DFT results

Formula	Case	Functional	Remark	NQCC C_Q for Ga-71 [MHz]	Quadrupolar asymmetry parameter ηQ
InGaZnO₄ (amorphous, low density, 4.75 g/cm³)	Ga atom (bonded to 4 O; 3.39 Å from the defect) at an O vacancy holding two H (charge 0; as two H on metals; the missing O was bonded to 1 Ga and 2 Zn; nearest metals Ga at 1.8 Å, Zn at 2.0 Å, Zn at 2.8 Å, In at 2.9 Å and Ga at 3.7 Å)	DFT-r2SCAN	such values missed their lab check; a learned potential made the glass	22.1	0.80